First-principles data

isolated Ni adatom on Ag(110)
functional: r2SCAN+rVV10
remark: this method missed its lab check on barriers; the adatom is metastable, as it's lower once it enters or rearranges the surface
lowest-barrier direction's hop activation energy: 0.289 eV
hopping diffusion barrier E_hop along the next-easiest direction after the easiest: 1.283 eV
adatom–surface atom exchange barrier, Eex: 0.271 eV

CH3C(CH3)OH_ads on platinum (111)
functional: rev-vdW-DF2
remark: this method missed its lab check
formation energy relative to CH4(g), H2O(g) and H2(g): 1.60 eV